formula	space group	system	theory	remark	result
cleavage of iodine from surface-bound SiBrI3, with SiBrI2 and I both staying adsorbed, on Mo3Si(110) terminated by silicon	-	-	rev-vdW-DF2	this method missed its lab check; the barrier may be too low, as DFT didn't follow the whole path; it probably has a faster way to split	Ea from the adsorbed reactant 0.18 eV; ETS relative to the gas-phase reactant -2.31 eV
α-alumina	R-3c	interstitial carbon atom, μ_tot(q = -1) = 1 μB, μ_tot(q = -2) = 0 μB	r2SCAN + one-dimensional multiphonon theory with HSE06 coupling	depends on where the coupling is taken; such values missed their lab check badly, and real capture can be far faster	direct MPE electron capture cross section at 300 K (initial charge -1) 6.7e-18 cm²
surface reaction MoO(C6H6)_ads → MoO_ads + C6H6_ads over Mo(110)	-	-	rev-vdW-DF2	this method puts whole depositions too far uphill	reaction energy with each species adsorbed separately 0.31 eV
hydroxyl-covered monoclinic ZrO2(-111) with a bridging OH density of 4.5 × 10¹⁴ cm⁻²	-	O atom (bonded to C, and to Zr of the surface) of intact adsorbed Mo(CO)6, adsorbed at an areal density of 0.75/nm²	PBEsol ΔSCF on r2SCAN+rVV10 geometries	its lab check passed, but had no case like this	EB(O 1s) (adsorbate-free surface E_vac = 0, calibrated to one experimental line) 539.05 eV; oxygen 1s core-electron binding energy shift (ΔCEBE) from the same level in the substrate 4.22 eV
[SiO2(C2H3O2)(OH)]²⁻ anion in water	-	tetrahedral, singlet, ligand bound by 1 carboxyl O; ligand, in any protonation state: acetate	B3LYP-D4/C-PCM with no outer waters	-	O–H bond length for the most positively charged H 0.968 Å; vibrational ZPE 189.1 kJ/mol; number of atoms coordinated to Si 4
GeH4(ads) on a-InGaZnO4, OH site density 6.9 /nm²	-	molecular adsorbate, areal density 0.86 nm⁻²	r2SCAN+rVV10	one small patch, and a learned potential made the glass; the surface is metastable, as it has a lower form	nearest nonbonded approach of adsorbate H to surface Ga 2.53 Å; largest change in Ge-H bond length on adsorption 0.010 Å
transition state for the gas-phase ligand-exchange reaction ZrCl4 + SiH2I2 → ZrCl3I + SiH2ClI	-	singlet reaction channel	ωB97X-D3(BJ)	-	r(Zr–Cl) for the bond being broken 2.59 Å; MBO of the breaking Zr–Cl bond 0.53; r(Si–I) for the bond being broken 2.73 Å; MBO of the breaking Si–I bond 0.63; r_Zr–I (forming bond) 2.81 Å; Mayer bond order (MBO) of the Zr–I bond being formed 0.73
Ta(CH3)3Cl2 adsorbate on an ε-TaN(10-11) slab with N termination	-	-	rev-vdW-DF2	this method missed its lab check on binding energies; some starts fell apart, so it may be short-lived	harmonic ΔG_ads at 200 °C, 10 Pa -1.84 eV; harmonic ΔG_ads at 300 °C, 10 Pa -1.51 eV; harmonic ΔG_ads at 400 °C, 10 Pa -1.18 eV
amorphous ternary oxide containing indium and gallium in a mole ratio of 1 to 1	-	Ga atom (bonded to 4 O; 2.75 Å from the defect) at interstitial H (charge +1; as a hydroxyl; nearest metals In at 2.7 Å, In at 2.7 Å, Ga at 2.8 Å, In at 2.8 Å and In at 2.9 Å)	LAK on r2SCAN geometries	such values missed their lab check; a learned potential made the glass; includes a lasting rearrangement of the glass	C_Q(⁷¹Ga) 14.9 MHz
amorphous HfO2 with 6.7 OH per nm²	-	reaction O-H* + Hf(NMe2)4 → O-Hf(NMe2)3* + HNMe2 (Hf(NMe2)4 = tetrakis(dimethylamido)hafnium) at a full inhibitor layer of butanethiol (bound by BuSH + OH* → C4H9S* + H2O; 3.3 per nm²), less one molecule per cell,, 1.19 nm² cell, gas at 10 Pa	transition-state theory on ωB97M-V//r2SCAN+rVV10	not checked against measurements; an unconfirmed saddle; one patch of a glass that a learned potential made; with estimated vibrations	base-10 logarithm of the reverse rate coefficient in s⁻¹ at 250 °C 7.1; base-10 logarithm of the reactive sticking coefficient, 250 °C 0.0
an isolated pair of neutral La and Ir atoms	-	lowest electronic state found	scalar-relativistic r2SCAN	-	ε_HOMO(R = 0.9 Å) -3.13 eV; ε_HOMO(R = 1 Å) -3.40 eV; ε_HOMO(R = 1.1 Å) -3.34 eV; ε_HOMO(R = 1.2 Å) -3.24 eV; ε_HOMO(R = 1.3 Å) -3.17 eV; ε_HOMO(R = 1.4 Å) -3.13 eV
α-cristobalite SiO2(101) surface with 4.9 single silanols/nm²	-	etch step (*O)3SiCl + Cl2(g) → (*O)2SiCl2 + *OCl (Cl2 breaking the Si-O back bond), cell area 1.63 nm²	transition-state theory on HSE06-D3(BJ)//r2SCAN+rVV10	r2SCAN+rVV10 missed its lab check on barriers; a lower path may exist	log10 of the forward rate per vacant site (s⁻¹) from the gas at a reactant partial pressure of 1 Torr and 25 °C -46.0; log10 of the forward rate per vacant site (s⁻¹) from the gas at a reactant partial pressure of 1 Torr and 250 °C -25.6; log10 of the forward rate per vacant site (s⁻¹) from the gas at a reactant partial pressure of 1 Torr and 600 °C -14.5; log10 of the forward rate constant (s⁻¹) at 25 °C, starting from the adsorbed reactant -41.7; log10 of the forward rate constant (s⁻¹) at 250 °C, starting from the adsorbed reactant -18.9; log10 of the forward rate constant (s⁻¹) at 600 °C, starting from the adsorbed reactant -6.8
pyrrole adsorbed on Si(100)-(2×1), with one H on each dimer atom	-	molecular adsorbate, areal density 0.85 nm⁻²	HSE06-D3//r2SCAN+rVV10	not checked against measurements	E_slab+ads − E_slab − E_ads,free -0.35 eV
butanal adsorbed on Si0.5Ge0.5(100)-(2×1), with one H on each dimer atom	-	coverage 0.82 per nm², reacted: C4H9O (with H from the surface, on Si)	r2SCAN+rVV10	not checked against measurements; one random arrangement of the alloy; other products may be lower	energy change on reactive adsorption of the gas-phase molecule (negative if exothermic) -1.98 eV
SiGe (space group F-43m) doped with 3.7×10²⁰ cm⁻³ Ga occupying 1.56% of the Si sublattice	-	ordered alloy, periodically repeated neutral dopants, lattice constants fixed at the undoped r2SCAN values, no SOC	TASK on r2SCAN geometries	the same calculation in HSE06 missed its lab check	computed energy gap change of the dopant-free host with an equal number of holes in a homogeneous neutralizing background 0.009 eV; m*_opt (undoped host + jellium, same hole concentration) 0.273 mₑ; unscreened Drude plasma frequency of the pure host with equivalent jellium-compensated hole doping 1.36 eV
CN-precovered Rh(111) (2.0 CN per nm²) with adsorbed HCN	-	supercell area of 1.01 nm²	optB88-vdW//rev-vdW-DF2	the same calculation in rev-vdW-DF2 missed its lab check on clean surfaces	chemisorption or physisorption energy (negative if bound) -1.35 eV; ΔE_ads relative to the clean surface (positive = weaker adsorption) 0.06 eV
amorphous phase of In-Ga-Zn-O with 2:1:1 cation stoichiometry	-	In atom (bonded to 5 O at 2.05 to 2.29 Å), sample 6, generated by quenching, no defect introduced	HSE06 on r2SCAN geometries	such values missed their lab check, which had only other elements; a learned potential made the glass; the sign means little, as η is near 1	quadrupole coupling constant C_Q of ¹¹⁵In 241 MHz
amorphous ternary oxide containing gallium and zinc in a mole ratio of 2 to 1	-	O atom (bonded to 2 Ga and 1 Zn; 2.98 Å from the defect) at an O vacancy (charge 0; the missing O was bonded to 3 Ga; nearest metals Ga at 1.4 Å, Ga at 1.6 Å, Ga at 2.3 Å, Ga at 3.4 Å and Zn at 3.4 Å)	LAK on r2SCAN geometries	such values missed their lab check; a learned potential made the glass	nuclear quadrupole coupling constant C_Q of ¹⁷O 5.51 MHz
amorphous phase of In-Ga-Zn-O with 2:3:1 cation stoichiometry	-	O atom (bonded to 3 In and 1 Ga at 1.94 to 2.33 Å), sample 2, generated by quenching, no defect introduced	HSE06 on r2SCAN geometries	such values missed their lab check; a learned potential made the glass; the sign means little, as η is near 1	nuclear quadrupole coupling constant C_Q of ¹⁷O -2.24 MHz
gas-phase dissociative ionization e⁻ + SnMe3(NHtBu) → SnMe3 + NHtBu⁺ (rearranged) + 2 e⁻	-	-	ωB97M-V//ωB97X-D3(BJ)	not checked against measurements	reaction threshold energy from thermochemistry at 0 K 7.99 eV
the reaction Ru(C2H5)Cp(CO)2(g) + 7 NH3(g) → Ru(s) + 7 HCN(g) + 2 CO(g) + 12 H2(g)	-	-	ωB97M(2) with measured sublimation enthalpies	the same calculation in ωB97M-V missed its lab check	heat of reaction at 298 K (ΔH) 13.60 eV
CH3C(CH3)NC(CH3)N adsorbate on the Al/Ni-terminated NiAl(110) facet	-	-	rev-vdW-DF2	-	net QTAIM charge on the adsorbate -1.24 e; adsorption-induced work function change at a coverage of one adsorbate per 0.94 nm² -1.47 eV; maximum harmonic vibrational wavenumber of the adsorbate 3051 1/cm
amorphous ternary oxide containing indium and gallium in a mole ratio of 2 to 1	-	O atom (bonded to 2 In and 2 Ga; 3.39 Å from the defect) at an O vacancy (charge 0; the missing O was bonded to 2 In and 1 Ga; nearest metals In at 1.5 Å, In at 1.8 Å, Ga at 1.9 Å, Ga at 3.5 Å and In at 3.6 Å)	LAK on r2SCAN geometries	such values missed their lab check; a learned potential made the glass; the sign means little, as η is near 1	nuclear quadrupole coupling constant C_Q of ¹⁷O -2.84 MHz
gaseous HfF4	-	-	PBE0-D3(BJ)	-	Hf-F internuclear separation (center-ligand) 1.887 Å; q_IAO of the central Hf 1.99 e; central-atom Hf charge from Bader charge analysis 2.82 e
fluorinated β-Ga2O3(010), with 11.6 F per nm²	-	ligand transfer F* + NbCl5 → Cl* + NbFCl4, which hands Cl to a top Ga atom (originally bonded to 3 F and 2 O), 1.37 nm² cell	r2SCAN+rVV10	the surface is metastable, as it has a lower form	TS Bader partial charge on the reacting F atom -0.71 e; TS Bader partial charge on the reacting Nb atom 2.54 e; TS Bader partial charge on the reacting Cl atom -0.59 e
CH3I adsorbed on Cu(111)	-	-	optB88-vdW//rev-vdW-DF2	the same calculation in rev-vdW-DF2 missed its lab check on binding energies	harmonic ΔG_ads at 200 °C, 10 Pa 0.47 eV; harmonic ΔG_ads at 300 °C, 10 Pa 0.68 eV; harmonic ΔG_ads at 400 °C, 10 Pa 0.89 eV
the reaction Al(CH3)3F* → Al(CH3)2F* + CH3* on Al-terminated Al3Ti(110)	-	-	r2SCAN+rVV10//rev-vdW-DF2	this method puts whole depositions too far uphill	reaction energy with each species adsorbed separately -0.46 eV
SiH4* → SiH3* + H* on O-precovered, Si-terminated tetragonal MoSi2(112) (7.3 O/nm²)	-	supercell area of 1.24 nm²	RPBE//rev-vdW-DF2	the layer has a lower arrangement that the search missed; the surface itself rearranges; counts from the reactant's rearranged layer; may include a further rebuilding of the surface; it binds differently on the clean surface	ΔΔE_TS (covered − clean, each vs. gas phase) 0.14 eV
surface reaction SiBrCl2(a) → SiBrCl(a) + Cl(a) on the Si termination of TiSi(210) (unit cell axes b < c < a)	-	-	RPBE//rev-vdW-DF2	not checked against measurements	reaction energy with each species adsorbed separately -0.06 eV
MgO	Fm-3m	Hf on Mg's site	r²SCAN	-	Hf–O nearest-neighbour bond length for charge +1 2.08 Å; off-center displacement of Hf (charge state +1) 0.00 Å; Hf–O nearest-neighbour bond length for charge 0 2.19 Å; off-center displacement of Hf (charge state 0) 0.00 Å
amorphous ternary oxide containing indium and zinc in a mole ratio of 1 to 5	-	O atom (bonded to 1 In and 3 Zn; 2.82 Å from the defect) at interstitial H (charge -1; as H on metal; nearest metals Zn at 1.7 Å, Zn at 1.7 Å, In at 2.7 Å, In at 3.0 Å and Zn at 3.0 Å)	r²SCAN	not checked against measurements; a learned potential made the glass; usually not the lowest form at this charge; without the cell's charged background, about 0.2 eV higher per unit of positive charge; with the core hole its sign may differ	initial-state O 1s core-level binding energy shift relative to the O average in the defect-free film 0.17 eV; initial-state oxygen 1s core-electron binding energy minus that of the same atom without the defect -0.10 eV
monoclinic P21/c Hf0.25Zr0.75O2	-	fully relaxed, single Zr24Hf8O64 SQS	r2SCAN+rVV10	-	shortest cell edge in the pseudocubic setting 5.118 Å; intermediate-length cell edge in the pseudocubic setting 5.220 Å; length of the longest pseudocubic cell edge 5.282 Å